YScCu, (110) film, about 12 Å thick (on the ordered crystal's own axes) by DFT (PBEsol) → work function 3.1 eV
Au₃Cu₇(100) surface [C2/m], 13.3 Å film by DFT (PBEsol) → work function 4.8 eV
BaY₃Ru(101̄0) surface [P6₃/mmc], 13.4 Å film by DFT (PBEsol) → work function 2.8 eV
Hf₂TaSSe₅, neutral sulfur-on-selenium antisite (SSe) (site 2 of 5) in a sheet, 27-atom cell by DFT (r2SCAN) → work function 5.0 eV
ScB₄(100) surface [P4/mbm], 6.9 Å film by DFT (r2SCAN) → work function 4.3 eV
TaRuRhGa [I-4m2], (100) surface, 8.2 Å film by DFT (PBEsol) → work function 4.6 eV
MgB₄ (magnesium tetraboride) [Pnma], (001) surface plane, 14.8 Å film by SCAN+rVV10 → work function 3.7 eV
CaMgSbI, silver substitutional on calcium (AgCa) in a sheet, 1 in 8 by sX-LDA (remark: doubtful) → work function 6.5 eV
Ti2GeSi3 [Pmm2], (110) surface, 6.7 Å film by hybrid DFT (HSE06) → work function 3.9 eV
LaZnSi(100) surface [I4̄m2], 6.3 Å film by DFT-LDA → work function 3.5 eV
Nb8Fe [Fmmm], (010) surface, 9.7 Å film by hybrid DFT (HSE06) → work function 3.9 eV
ZrCoGe(100) surface [P4/nmm], 5.7 Å film by WC → work function 3.4 eV
Pt₄ZnAl₃(100) surface [I4/mmm], 10.0 Å film by r2SCAN+SOC → work function 5.0 eV
GdPdAl, (10-10) film, about 12 Å thick, with Sc for the outermost Gd by DFT (r2SCAN) → work function 3.4 eV
MnFe₂Ni(112̄0) surface [R3̄m], 7.3 Å film by DFT (PBEsol) (remark: doubtful) → work function 4.2 eV
ScRu₂Bi(110) surface [Fm3̄m], 9.1 Å film by hybrid DFT (HSE06) → work function 4.0 eV